Formula & Space group & experiment & Method & Result \\
\hline
AgC4N3 & Fdd2 & - & r2SCAN meta-GGA & optical dielectric constant 3.11; minimum optical phonon frequency at q = 0 26 1/cm; highest optical phonon frequency for q → 0 including the nonanalytic term 2303 1/cm \\
Lu2TeO6 & P4_2/mnm & - & HSE06 hybrid DFT & optical dielectric constant 3.59; minimum optical phonon frequency at q = 0 67 1/cm; highest optical phonon frequency for q → 0 including the nonanalytic term 781 1/cm \\
K6PdTe2 & P-62m & - & r2SCAN meta-GGA & optical dielectric constant 4.60 \\
VTaAg2O6 & Pmc2_1 & - & r2SCAN meta-GGA & optical dielectric constant 6.11; min. optical phonon freq. 37 1/cm; highest optical phonon frequency for q → 0 including the nonanalytic term 910 1/cm; refractive index for light polarised along the slowest principal axis 2.62; largest principal component of the Born dynamical charge on tantalum 9.24 e \\
ZrLi2Rb2Te4 & C2/m & - & r2SCAN meta-GGA & optical dielectric constant 7.10; min. optical phonon freq. 50 1/cm; highest optical phonon frequency for q → 0 including the nonanalytic term 360 1/cm; refractive index for light polarised along the slowest principal axis 3.03; largest principal component of the Born dynamical charge on zirconium 8.61 e \\
BiSm3O7 & Amm2 & - & r2SCAN meta-GGA & optical dielectric constant 4.55; minimum optical phonon frequency at q = 0 44 1/cm; highest optical phonon frequency for q → 0 including the nonanalytic term 730 1/cm; mean wavenumber of the polar vibrational modes 73 1/cm \\
chalcopyrite InCuS2 & - & electronic permittivity = 6.3 (chalcopyrite, from refractive index squared) & r2SCAN meta-GGA & optical dielectric constant 9.21; min. optical phonon freq. 72 1/cm; highest optical phonon frequency for q → 0 including the nonanalytic term 339 1/cm; refractive index for light polarised along the slowest principal axis 3.05; mean Born dynamical charge on In 2.90 e \\
NbO4Cl & Cc & - & r2SCAN meta-GGA & optical dielectric constant 4.10 \\
RbBF4 & F-43m & - & r2SCAN meta-GGA & optical dielectric constant 1.75; minimum optical phonon frequency at q = 0 -29 1/cm; highest optical phonon frequency for q → 0 including the nonanalytic term 1136 1/cm \\
InCl & Cmcm & - & r2SCAN meta-GGA & optical dielectric constant 5.87; minimum optical phonon frequency at q = 0 22 1/cm; highest optical phonon frequency for q → 0 including the nonanalytic term 203 1/cm; mean wavenumber of the polar vibrational modes 30 1/cm \\
KSbO3 & R-3 & - & r2SCAN meta-GGA & optical dielectric constant 3.02; min. optical phonon freq. 132 1/cm; highest optical phonon frequency for q → 0 including the nonanalytic term 671 1/cm; inverse effective dielectric constant (1/ε∞ − 1/ε_0) 0.190 \\
Rb3BiBr6 & P42/m & - & r2SCAN meta-GGA & optical dielectric constant 3.37 \\
GeTeS & I2_12_12_1 & - & r2SCAN meta-GGA & optical dielectric constant 7.73 \\
Ga2S3 & Cmc2_1 & Ga2S3 (γ, F-43m): electronic permittivity = 5.8 (298 K, infrared reflectivity) & r2SCAN meta-GGA & optical dielectric constant 5.62 \\
K2CrO4 & Pnma & - & r2SCAN meta-GGA & optical dielectric constant 2.75 \\
Pb2SeBr2 & Pnma & - & r2SCAN meta-GGA & optical dielectric constant 7.48 \\
TlAuCl4 & C2/c & - & r2SCAN meta-GGA & optical dielectric constant 4.15 \\
NaSeO2F & Cc & - & r2SCAN meta-GGA & optical dielectric constant 2.75; minimum optical phonon frequency at q = 0 82 1/cm; highest optical phonon frequency for q → 0 including the nonanalytic term 926 1/cm; mean wavenumber of the polar vibrational modes 140 1/cm \\
half-Heusler ZnLiAs & F-43m & - & HSE06 hybrid DFT & optical dielectric constant 9.75; minimum optical phonon frequency at q = 0 180 1/cm; highest optical phonon frequency for q → 0 including the nonanalytic term 356 1/cm \\
rhombohedral LaGaO3 & R-3c & - & r2SCAN meta-GGA & optical dielectric constant 4.65; minimum optical phonon frequency at q = 0 37 1/cm; highest optical phonon frequency for q → 0 including the nonanalytic term 719 1/cm \\
TaCu2LiTe4 & P-42m & - & r2SCAN meta-GGA & optical dielectric constant 6.58; minimum optical phonon frequency at q = 0 59 1/cm; highest optical phonon frequency for q → 0 including the nonanalytic term 375 1/cm; inverse effective dielectric constant (1/ε∞ − 1/ε_0) 0.0124 \\
Re2WMg2O12 & P2_1/c & - & r2SCAN meta-GGA & optical dielectric constant 2.61; minimum optical phonon frequency at q = 0 35 1/cm; highest optical phonon frequency for q → 0 including the nonanalytic term 1043 1/cm \\
V2BiSmO8 & I-4m2 & - & r2SCAN meta-GGA & optical dielectric constant 4.60; min. optical phonon freq. 55 1/cm; highest optical phonon frequency for q → 0 including the nonanalytic term 946 1/cm; wavenumber span over which the real part of the dielectric function ε1 is negative, within 770 to 1250 cm⁻¹ 114 1/cm \\
Ba2B3S6Br & P-1 & - & HSE06 hybrid DFT & optical dielectric constant 3.73; minimum optical phonon frequency at q = 0 40 1/cm; highest optical phonon frequency for q → 0 including the nonanalytic term 975 1/cm \\
ScLiSe2 & I4_1/amd & - & r2SCAN meta-GGA & optical dielectric constant 7.75; min. optical phonon freq. 83 1/cm; highest optical phonon frequency for q → 0 including the nonanalytic term 332 1/cm; refractive index for light polarised along the slowest principal axis 2.81; largest principal component of the Born dynamical charge on scandium 4.58 e \\
hexagonal La2O3 & P-3m1 & electronic permittivity = 4 (from refractive index squared) & r2SCAN meta-GGA & optical dielectric constant 4.45; min. optical phonon freq. 102 1/cm; highest vibrational frequency 558 1/cm \\
half-Heusler IrHfSb & - & - & r2SCAN meta-GGA & optical dielectric constant 14.30; minimum optical phonon frequency at q = 0 163 1/cm; highest optical phonon frequency for q → 0 including the nonanalytic term 204 1/cm; inverse effective dielectric constant (1/ε∞ − 1/ε_0) 0.0201 \\
Li2HgCl4 & I-42m & - & r2SCAN meta-GGA & optical dielectric constant 2.98 \\
GaLiBr4 & Cmcm & - & r2SCAN meta-GGA & optical dielectric constant 3.25; min. optical phonon freq. 34 1/cm; highest optical phonon frequency for q → 0 including the nonanalytic term 314 1/cm; total hyperbolic bandwidth 163 1/cm \\
SrTl2I4 & I4/mmm & - & r2SCAN meta-GGA & optical dielectric constant 4.87 \\
CaSiF6 & R-3 & - & r2SCAN meta-GGA & optical dielectric constant 1.96 \\
MoTaNaO6 & R3 & - & r2SCAN meta-GGA & optical dielectric constant 5.26; minimum optical phonon frequency at q = 0 76 1/cm; highest optical phonon frequency for q → 0 including the nonanalytic term 983 1/cm; mean wavenumber of the polar vibrational modes 117 1/cm \\